Simulation summary

In2Te3 [Immm, no. 71] was studied in PET-OMat-S (machine-learned potential) (remark: doubtful: it includes the strain energy of another functional's geometry), where its ΔE relative to R-3m equals 4.23 meV atom⁻¹.

ordered Hf0.5Zr0.5O2 [I41/a, no. 88] was studied in PBEsol, where its ΔE relative to R-3m equals -20.88 meV atom⁻¹.

SnGe [P63mc] was studied in GFN1-xTB (tight binding), where its ΔE relative to R-3m equals -48.09 meV atom⁻¹.

CdCl2 [P-4m2, no. 115] was studied in PET-OMAD-S+D3(BJ) (machine-learned potential), where its ΔE relative to R-3m equals 104.7 meV atom⁻¹.

Within revPBE+D3(BJ), CuPt-ordered In0.5Ga0.5Sb (remark: doubtful: it includes the strain energy of another functional's geometry) is found to have a ΔE relative to R-3m of -30.07 meV atom⁻¹.

Within PBE, CaSi2 [Fm-3m] (remark: doubtful: it includes the strain energy of another functional's geometry) is found to have a ΔE relative to R-3m of 875.1 meV atom⁻¹.

Within PBEsol, h-BN-type MgO is found to have a ΔE relative to R-3m of 4.80 meV atom⁻¹.

GeSb2Te4 [R3m, no. 160] was studied in WC (remark: doubtful: it includes the strain energy of another functional's geometry), where its ΔE relative to R-3m equals -88.52 meV atom⁻¹.

ordered Si0.5Sn0.5 [Fm-3m, no. 225] was studied in SCAN (remark: doubtful: it includes the strain energy of another functional's geometry), where its ΔE relative to R-3m equals 213.9 meV atom⁻¹.

ordered Mg0.75Zn0.25O [Pm-3m, no. 221] was studied in PBEsol, where its ΔE relative to R-3m equals -4.61 meV atom⁻¹.

wurtzite Si0.5Ge0.5 was studied in PBE, where its ΔE relative to R-3m equals 20.88 meV atom⁻¹.